Simulation summary

Compound  Symmetry  Functional  Computed band gap E<sub>g</sub> [eV]
cubic TlNaCs<sub>2</sub>F<sub>6</sub>  Fm-3m, #225  HSE06  5.66